First-principles data

With PET-OMAD-S (machine-learned potential), we obtain for Cs2Y2S3Te(11-20) in P3m1 (10.3 Å film) a surface energy γ of 0.49 J/m².
With PBEsol, we obtain for the (010) surface of Sc3NiZn2 in Cmmm (20.6 Å film) a surface energy γ of 1.50 J/m².
Calculations on Mn2FeAs(110) in F-43m (8.0 Å film) with PBEsol (remark: doubtful) yield a surface energy γ of 1.89 J/m².
With PET-OMat-S (machine-learned potential), we obtain for CsCl-type GdCu(110) (14.6 Å film) a surface energy γ of 0.68 J/m².